Calculated properties

| Formula | Space group | System | Theory | Remark | Result |
|---|---|---|---|---|---|
| H-passivated Si(100)-2×1 with each dimer atom bonded to one H | - | reaction Si-H* + Ru(cymene)(chd) → Si-Ru(chd)(cymene·H)* (Ru(cymene)(chd) = (1,3-cyclohexadiene)(p-cymene)ruthenium), in-plane cell area 1.18 nm² | HSE06-D3(BJ)//r2SCAN+rVV10 | r2SCAN+rVV10 missed its lab check on barriers; a higher saddle may lie on the way; a lower path may exist | transition-state energy relative to the separated reactants 0.18 eV |
| underdense amorphous InGaZnO4 of density 5.53 g/cm³ | - | In atom (bonded to 6 O; 2.82 Å from the defect) at interstitial H (charge -1; as a hydroxyl; nearest metals Ga at 2.3 Å, Zn at 2.6 Å, In at 2.8 Å, In at 2.8 Å and Zn at 2.9 Å) | HSE06 on r2SCAN geometries | such values missed their lab check, which had only other elements; a learned potential made the glass; it may ionize in a larger cell; metals trap two of the electrons, and in HSE06 such forms are almost never as stable as charge +1; includes a lasting rearrangement of the glass | C_Q(¹¹⁵In) -164 MHz |
| polar orthorhombic (Pca21) Hf0.75Zr0.25O2 with Sc on 6.25% of the cation sites and compensating vacancies on 1.56% of the O sites | - | stress-free, one quasi-random Hf23Zr7Sc2O63 cell | DFT (r2SCAN) | not checked against measurements | arithmetic mean of the Voigt and Reuss bulk moduli 215 GPa; VRH shear modulus 109 GPa |
| bare Mo(110) | - | MoOCl4 adsorbed on a full inhibitor layer of bis(dimethylamino)dimethylsilane (bound by SiMe2(NMe2)2 → SiC6H17N2* + ½ H2; 2.0 per nm²), less one molecule per cell,, 1.54 nm² cell | transition-state theory on r2SCAN+rVV10 | not checked against measurements; with estimated vibrations | Arrhenius activation energy of molecular desorption at 400 °C 6.49 eV; base-10 logarithm of the Arrhenius A factor for non-dissociative desorption in s⁻¹ at 400 °C 17.6; base-10 logarithm of the rate constant for desorption of the intact molecule in s⁻¹ at 250 °C -45.0; base-10 logarithm of the rate constant for desorption of the intact molecule in s⁻¹ at 400 °C -31.0; base-10 logarithm of the rate constant for desorption of the intact molecule in s⁻¹ at 550 °C -22.2 |
| rutile cell of 16 TiO2 formula units with 2 Ti replaced with Al and 1 O atom removed | - | monodomain (110) epilayer, +1% biaxial strain, most stable arrangement identified, sp. gr. Cm, ideal rutile crystal axes a ≤ b, constant-strain conditions at 0 K | r2SCAN+rVV10 with PBEsol's Born charges and ε∞ | this method missed its lab check; the rutile cell can't hold a distortion that may lower it; for one orientation of the dopants; the cell is polar, so this may be a frozen ferroelectric's response; undoped rutile TiO2 comes out much too soft | effective out-of-plane k value over ±1 MV/cm 69.4; change in out-of-plane polarization from 0 to 1 MV/cm, for the stiffer sign of the field 6.02 μC cm⁻²; electrostatic energy density stored at 1 MV/cm in the dielectrically stiffer direction along the film normal 2.93 J/cm³ |
| unsupported (100) nanosheet comprising 6 cationic layers of orthorhombic Pca21-HfO2 | - | polarization along c, chlorine substituted for oxygen 2:1 on both surfaces, 1 O replaced per surface per 25 Å² cell | one-shot HSE06 on r2SCAN+rVV10 orbitals and geometries | not checked against measurements; the k-mesh can miss a band edge | E_vac − E_VBM averaged over both surfaces 8.94 eV; depth of the conduction band minimum below the vacuum level, averaged over both faces 3.60 eV; calculated band gap (counting any surface states) 5.3 eV |
| gaseous CdBr | - | name: cadmium monobromide | binary-encounter-Bethe (BEB) theory on Hartree-Fock orbitals with an ωB97M-V threshold | not checked against measurements | Maxwell-averaged electron ionisation rate coefficient ⟨σv⟩ at T_e = 2 eV 5.2e-16 m³/s; Maxwell-averaged electron ionisation rate coefficient ⟨σv⟩ at T_e = 3 eV 3.4e-15 m³/s; Maxwell-averaged electron ionisation rate coefficient ⟨σv⟩ at T_e = 5 eV 1.8e-14 m³/s; Maxwell-averaged electron ionisation rate coefficient ⟨σv⟩ at T_e = 10 eV 7.5e-14 m³/s |
| cyclo[CH(SiH3)CHCHCHCH]* + * → cyclo[CH(SiH2)CHCHCHCH]* + H* on CoSi2(110) (Co/Si-terminated) | - | - | harmonic transition-state theory on RPBE//rev-vdW-DF2 | it probably has a faster way to split; DFT didn't follow the whole path | log10 of the rate constant of the forward reaction in s⁻¹ at 200 °C 8.1; log10 of the rate constant of the forward reaction in s⁻¹ at 300 °C 8.8; log10 of the rate constant of the forward reaction in s⁻¹ at 400 °C 9.3; log₁₀(k_−1/s⁻¹), reverse step, per site with θ = 1 for each reacting adsorbate, T = 300 °C 4.3; log10 of the reaction probability per gas-surface collision at 300 °C -8.8 |
| reaction Ni(dmap)2* + O* → Ni(CH3N(CH3)CH2C(CH3)O)(dmap)* + OH* on Ni(111) | - | dmap: 1-dimethylamino-2-propoxide | r2SCAN+rVV10//rev-vdW-DF2 | the same calculation in rev-vdW-DF2 missed its lab check | activation barrier with respect to the separately adsorbed reactants 1.32 eV |
| isolated neutral N–As atom pair | - | different orbitals for different spins, lowest state found | scalar-relativistic r2SCAN | - | spin-squared expectation value ⟨S²⟩ at 0.4 Å 0.08; spin-squared expectation value ⟨S²⟩ at 0.45 Å 0.39; spin-squared expectation value ⟨S²⟩ at 0.5 Å 2.00; spin-squared expectation value ⟨S²⟩ at 0.6 Å 2.00; spin-squared expectation value ⟨S²⟩ at 0.7 Å 2.01; spin-squared expectation value ⟨S²⟩ at 0.8 Å 0.00 |
| calcium-doped HfO2 in the polar Pca2_1 phase, Ca on 3.12% of cation sites with compensating V_O on 1.56% of O sites | - | film orientation (001), biaxial strain +3%, one Hf31CaO63 SQS, switching path: uniform, polar ↔ spacer layer swap | r2SCAN+rVV10 | not checked against measurements; the path passes a structure below both polar states | polarization reversal barrier 6.5 meV per formula unit |
| single W atom on freestanding monolayer 1H-MoSe2 with one Mo and its six coordinating Se atoms removed | - | initial adsorption site, periodic layer of 74 atoms per supercell | HSE06+rVV10 on r2SCAN+rVV10 geometries | - | highest occupied molecular orbital (HOMO) energy with respect to the vacuum on the atom's side of the sheet -5.64 eV; LUMO energy referenced to vacuum at the atom-bearing face -4.53 eV |
| LuRh4B4 | P42/nmc | r2SCAN structure | r2SCAN + SOC | - | Fermi velocity averaged over the Fermi surface 3.84 ×10⁵ m/s |
| bare monoclinic ZrO2(-111) | - | C atom (bonded to 3 H and C; one of 2 alike) of intact adsorbed Ru(EtCp)2, coverage 0.75 per nm² | HSE06 ΔSCF on r2SCAN+rVV10 geometries | not checked against measurements | core-level C 1s binding-energy shift (relative to C bonded to 3 H and C in gaseous Ru(EtCp)2) -0.22 eV |
| F_O in amorphous In-Zn oxide (In:Zn = 1:1) | - | O site coordinated by two Zn (1.96, 2.22 Å) and two In (2.09, 2.14 Å) in the pristine host | HISS | a learned potential made the glass; not checked against measurements; one site in one model; includes a lasting rearrangement of the glass | trap depth E_c − E_t (+/-) -1.09 eV |
| gas-phase dissociation CuCl(vtms) → CuCl + SiMe3(vinyl) | - | vtms: vinyltrimethylsilane | r2SCAN-D4//ωB97X-D3(BJ) | not checked against measurements | ΔE_diss(0 K) 2.22 eV |